Computed values

[r2SCAN meta-GGA] YNb2Ru2 (I4/mmm, #139): formation energy from the elements = -0.3 eV/atom
[r2SCAN meta-GGA] LaFeNiAs2 (I-4m2, #119): occupied Ni 3d band centre relative to EF = -1.94 eV, arsenic 4s occupation number per atom = 1.6, occupied As 4s band centre relative to EF = -11.78 eV, arsenic 4p occupation number per atom = 3.8, occupied As 4p band centre relative to EF = -3.98 eV
[r2SCAN meta-GGA] Hf2FeCo2IrAl2 (P-4m2, #115): plasma frequency ωp = 3.53 eV, r.m.s. Fermi speed = 5.23 ×10⁵ m/s, ρλ = 22.7 ×10⁻¹⁶ Ω m², minimum plasma frequency = 3.27 eV, ωp,max = 4.01 eV, ρλ along the most favorable axis = 18.4 ×10⁻¹⁶ Ω m²
[r2SCAN meta-GGA] CsRbPbF6 (P312, #149): computed direct band gap = 4.64 eV, computed electronic band gap Eg with SOC included = 4.61 eV
[r2SCAN meta-GGA] BaIrIn2 (Cmcm, #63): mean atoms-in-molecules (AIM) basin volume for Ba = 27.4 Å3, mean atoms-in-molecules (AIM) basin volume for Ir = 27.6 Å3, mean atoms-in-molecules (AIM) basin volume for In = 25.2 Å3
[r2SCAN+rVV10] C16H18ClNO3 (P21): computed direct band gap = 4.42 eV
[r2SCAN+rVV10] C36H20F8N4O8 (P-1, #2): nitrogen 2p occupation number per atom = 3.5, band center ε_2p − E_VBM of occupied N states = -5.67 eV, fluorine 2p occupation number per atom = 5.2, band center ε_2p − E_VBM of occupied F states = -6.00 eV
[r2SCAN+rVV10] C8H8Cl2N4Zn (Ccce, #68): me* along b = 1.9 m_e, electron effective mass along a = 5.5 m_e, electron effective mass me* along the c direction = 5.6 m_e
[r2SCAN+rVV10] Pb2Br3Cl (C2/m): computed energy gap = 3.4 eV
[r2SCAN+U] TiNbO4 (I41md): Nb quadrupolar coupling magnitude = 22.6 MHz, Nb NQR frequency ν_NQR (highest line) = 3.48 MHz
[r2SCAN meta-GGA] Zr6Co2N (P2_1/c, #14): Vzz(Co) = 5.57 ×10²¹ V/m², (Vxx − Vyy)/Vzz at the Co site = 0.13, Co quadrupolar coupling magnitude = 56.6 MHz, Co NQR frequency ν_NQR (highest line) = 12.1 MHz, Vzz(N) = -0.85 ×10²¹ V/m², (Vxx − Vyy)/Vzz at the N site = 0.53
[r2SCAN meta-GGA] YZn13 (Fm-3c, #226): elastic shear modulus = 42.9 GPa, elastic modulus = 112 GPa, Poisson's ratio σ = 0.31, density = 7.29 g/cc, K = 96.2 GPa, A^U = 0.27
[GW (G0W0 from r2SCAN)] Ca3TeO6 (P21/c): computed energy gap = 6.3 eV
[r2SCAN meta-GGA] Sr4PdGa (C2/c, #15): mean atomic volume = 37 Å^3/atom
[r2SCAN+U] NaCuZr2F11 (P-1, #2): Vzz(Na) = 1.42 ×10²¹ V/m², (Vxx − Vyy)/Vzz at the Na site = 0.38, Na quadrupolar coupling magnitude = 3.57 MHz, Na NQR frequency ν_NQR (highest line) = 1.83 MHz, Vzz(Cu) = -25.3 ×10²¹ V/m², (Vxx − Vyy)/Vzz at the Cu site = 0.35
[r2SCAN meta-GGA] Y2Pd3ZnGa4 (P-4m2): dNN(Pd–Ga) = 2.45 Å, dNN(Zn–Ga) = 2.53 Å, dNN(Y–Pd) = 3.16 Å